Simulation summary

Task: estimate the r²SCAN+rVV10 result for the reaction O-[C3H9Si]* + HfCl4 → O-HfCl3* + [C3H9Si]Cl at a full inhibitor layer of (dimethylamino)trimethylsilane (bound by SiMe3(NMe2) + H* → SiC3H9* + C2H7N; 3.1 per nm²), less one molecule per cell, on hydroxylated monoclinic HfO2(-111), with 2.3 terminal OH and 2.3 bridging OH per nm² (1.31 nm² cell) (remark: the reference layer relaxed to a lower form).
Answer: q<sub>Bader</sub> of the reacting O atom at the transition state -1.35 e, q<sub>Bader</sub> of the reacting Si atom at the transition state 2.90 e, q<sub>Bader</sub> of the reacting Hf atom at the transition state 2.53 e and q<sub>Bader</sub> of the reacting Cl atom at the transition state -0.72 e

Q: What does r²SCAN+rVV10 give for the reaction Mo(CO)6 → Mo(CO)5* + CO at a full inhibitor layer of trimethoxy(phenyl)silane (bound by SiPh(OMe)3 + H* → SiC8H11O2* + CH4O; 1.8 per nm²), less one molecule per cell, on amorphous Al2O3 with 7.2 OH per nm² (1.11 nm² cell) (remark: one patch of a glass that a learned potential made; the slab has a lower form)?
A: The q<sub>Bader</sub> of the reacting O atom at the transition state is -1.40 e, the q<sub>Bader</sub> of the reacting Mo atom at the transition state is 1.51 e and the q<sub>Bader</sub> of the reacting C atom at the transition state is 1.16 e.